| Formula | System | Method | Remark | XPS chemical shift ΔEb of the Zn 2p level relative to its mean in the defect-free film [eV] |
|---|---|---|---|---|
| amorphous InGaZnO4 of low density (5.53 g/cm³) | Zn atom (neighbours O at 1.90, 1.98 and 2.05 Å; H at 1.63 Å; nearest metal In at 3.26 Å; 1.63 Å from the defect) at an O vacancy holding two H (charge 0; as two H on metals; the missing O was bonded to 1 In, 1 Ga and 1 Zn; nearest metals Zn at 2.6 Å, In at 2.6 Å, Ga at 2.7 Å, Zn at 2.9 Å and Zn at 3.2 Å) | HSE06 ΔSCF on r2SCAN geometries | not checked against measurements; a learned potential made the glass | -0.12 |